DFT results

We ran TASK on an O vacancy with added 2 H near the interface of SiO2 on Si(001) (model 2) (1.4 Å into the amorphous SiO2 from interface 1) (remark: one site in one model; one charge is only metastable; the passivant doesn't stay bonded at the defect; the same calculation in HSE06 missed its lab check) and found that its transition level above valence band of Si (+2/0) is -1.94 eV and its transition level above valence band of Si (+1/0) is -4.03 eV.